Within OFR2, the La-In-Ga compound La₃InGa (#69) is found to have an electronic density of states near the Fermi level (within about 0.4 eV) of 0.919 states/eV per atom.
Pt_Ni in Ni-In compound Ni₂In₃ (#164) (1 in 12) was studied in PBEsol, where its ΔE_sub equals -0.61 eV.
A neutral vanadium-on-Mo antisite defect (site 1 of 2) in vanadium molybdenum chromium nitride VMo₂CrN₄ (#156) (32-atom cell, from the pure elements) was studied in HSE06 (remark: doubtful: it includes the strain energy of another functional's geometry), where its defect formation energy equals -4.27 eV.
KTl2Br3 (C2/m) was studied in HSE06, where its calculated largest energy gap near the Fermi level equals 3.725 eV and its calculated HOMO-LUMO gap equals 3.725 eV.
Within rev-vdW-DF2, HfP₂O₆Cl₂ (#164) (remark: doubtful) is found to have an average electron effective mass of 1.09 m0.
Within HSE06+D3, Ag₂Se₃STa₂O₁₄ (#6) is found to have a mixing enthalpy with respect to Cmcm AgSe₂TaO₇ and Cmcm AgS₂TaO₇ of 1.085 meV/atom.
Within r2SCAN, a neutral P-on-In antisite (site 3 of 3) in In3Ga4P5As2 (Cm) (42-atom cell) is found to have a total spin moment ms of the cell of 0.000 Bohr magnetons and a largest atomic spin magnetic moment of 0.000 Bohr magnetons.
Within HSE03, the (100) surface of lithium iron chloride LiFeCl₄ (#82) (11.1 Å film) is found to have a magnetization M of 0.83 μ_B/atom.